{"formula": "LuNi4Au", "sg": "F-43m", "case": "on the lattice of HfNi4Au", "xc": "r2SCAN+rVV10", "calculated VBM–CBM gap [eV]": 0.00}